MoH2Cp adsorbed on Si-terminated tetragonal MoSi2(112) by RPBE//rev-vdW-DF2 (remark: the same calculation in rev-vdW-DF2 missed its lab check; some starts fell apart, so it may be short-lived) -> energy of formation from Mo(s), CH4(g) and H2(g) 5.54 eV
Al(CH3)F2* → AlF2* + CH3* on Mo(321) by harmonic transition-state theory on RPBE//rev-vdW-DF2 -> log₁₀ of the forward rate constant k_f (s⁻¹) at 200 °C 11.7, log₁₀ of the forward rate constant k_f (s⁻¹) at 300 °C 11.9, log₁₀ of the forward rate constant k_f (s⁻¹) at 400 °C 12.0, base-10 logarithm of the per-site reverse rate constant in s⁻¹ at 300 °C and unit coverages 6.5, common logarithm of the reaction probability per molecule striking the surface from the gas at 300 °C 0.0
gas-phase dissociative electron attachment e⁻ + GeMe2(iPr) → GeMe2⁻ + iPr by B2GP-PLYP-D3(BJ)//ωB97X-D3(BJ) (remark: not checked against measurements) -> reaction threshold energy from thermochemistry at 0 K 1.30 eV
ZnGaInO4 (No. 10), oxygen–zinc divacancy, with its cations ordered, on the O site with 2 Ga + 2 Zn neighbours at a mean 1.99 Å, net spin 1 μB at charge +1 and 0 μB at charge 0 by r²SCAN (remark: one charge is never the lowest (negative U); such energies were too low in their lab check) -> classical (Franck-Condon) emission energy for radiative electron capture at charge +1 1.37 eV, vertical optical ionization energy, hole to the valence band, initial charge state +1 0.42 eV